Calculated properties

Task: estimate the DFT (r2SCAN) result for hexagonal Y₄InN₃ (yttrium indium nitride) in No. 194.
Answer: wavelength of the reflectance dip 430 nm and reflectance at the dip 23 %

Q: What does DFT (r2SCAN) give for tetragonal HfAgGe (hafnium silver germanide) in No. 139?
A: The wavelength of the reflectance dip is 420 nm and the reflectance at the dip is 42 %.

Task: estimate the DFT (r2SCAN) result for tetragonal Sr-Au-Sn compound SrAu₂Sn₂ in No. 139.
Answer: wavelength of the reflectance dip 470 nm and reflectance at the dip 39 %

Q: What does r2SCAN+rVV10 give for monoclinic La₆IrP₂S₃ in No. 12?
A: The wavelength of the reflectance dip is 740 nm and the reflectance at the dip is 12 %.

Q: What does DFT (r2SCAN) give for rhombohedral Y-Cu-Ag-Zn compound Y₄CuAg₂Zn in No. 166?
A: The wavelength of the reflectance dip is 410 nm and the reflectance at the dip is 32 %.

Q: What does DFT (r2SCAN) give for CeMgZn2 in Fm-3m?
A: The wavelength of the reflectance dip is 460 nm and the reflectance at the dip is 44 %.

Q: What does DFT (r2SCAN) give for monoclinic Ag-Zn-Al compound Ag₃Zn₃Al₂ in No. 12?
A: The wavelength of the reflectance dip is 620 nm and the reflectance at the dip is 69 %.

Q: What does DFT (r2SCAN) give for tetragonal Sr-Mg-Ga compound SrMg₂Ga₂ in No. 139?
A: The wavelength of the reflectance dip is 410 nm and the reflectance at the dip is 39 %.

Q: What does DFT (r2SCAN) give for hexagonal Mo-Ru compound MoRu₃ in No. 194?
A: The wavelength of the reflectance dip is 740 nm and the reflectance at the dip is 63 %.

Q: What does DFT (r2SCAN) give for orthorhombic Ta-Zn compound TaZn₅ in No. 65?
A: The wavelength of the reflectance dip is 440 nm and the reflectance at the dip is 46 %.

Task: estimate the DFT (r2SCAN) result for tetragonal Ru-Rh compound RuRh₈ in No. 139.
Answer: wavelength of the reflectance dip 410 nm and reflectance at the dip 75 %

Task: estimate the r2SCAN+rVV10 result for Y3Te2S in C2/m.
Answer: wavelength of the reflectance dip 410 nm and reflectance at the dip 18 %

Task: estimate the DFT (r2SCAN) result for orthorhombic Y-Zn-In compound Y₂Zn₂In in No. 65.
Answer: wavelength of the reflectance dip 570 nm and reflectance at the dip 41 %

Task: estimate the DFT (r2SCAN) result for orthorhombic Ca₃Cu₂Zn₂Si₄ (calcium copper zinc silicide) in No. 71.
Answer: wavelength of the reflectance dip 540 nm and reflectance at the dip 35 %

Task: estimate the DFT (r2SCAN) result for orthorhombic SrIr₂Si₂ (strontium iridium silicide) in No. 70.
Answer: wavelength of the reflectance dip 560 nm and reflectance at the dip 31 %

Task: estimate the DFT (r2SCAN) result for Sc2VGaN in P4/mmm.
Answer: wavelength of the reflectance dip 470 nm and reflectance at the dip 43 %

Task: estimate the DFT (r2SCAN) result for tetragonal Y-Pd-Ga-Al compound Y₂Pd₄GaAl₃ in No. 115.
Answer: wavelength of the reflectance dip 400 nm and reflectance at the dip 29 %

Q: What does DFT (r2SCAN) give for monoclinic Mg-Cu-Ga compound Mg₃Cu₄Ga₂ in No. 12?
A: The wavelength of the reflectance dip is 460 nm and the reflectance at the dip is 54 %.

Q: What does DFT (r2SCAN) give for hexagonal Sc-Rh-Al-Sn compound Sc₃RhAl₃Sn₂ in No. 189?
A: The wavelength of the reflectance dip is 580 nm and the reflectance at the dip is 44 %.

Task: estimate the DFT (r2SCAN) result for orthorhombic Y₃RhPt₂In₂Sn in No. 38.
Answer: wavelength of the reflectance dip 740 nm and reflectance at the dip 42 %

Task: estimate the DFT (r2SCAN) result for trigonal Sr₃Ni₂Cu₂P₄ (strontium nickel copper phosphide) in No. 164.
Answer: wavelength of the reflectance dip 480 nm and reflectance at the dip 26 %

Q: What does DFT (r2SCAN) give for ScHfPt4Al2 in P-6m2?
A: The wavelength of the reflectance dip is 520 nm and the reflectance at the dip is 36 %.

Task: estimate the r2SCAN+rVV10 result for cubic Sr₆Bi₂ON in No. 225.
Answer: wavelength of the reflectance dip 740 nm and reflectance at the dip 9 %

Task: estimate the DFT (r2SCAN) result for tetragonal Ti-Cr-Mn compound TiCr₂Mn₃ in No. 123.
Answer: wavelength of the reflectance dip 490 nm and reflectance at the dip 38 %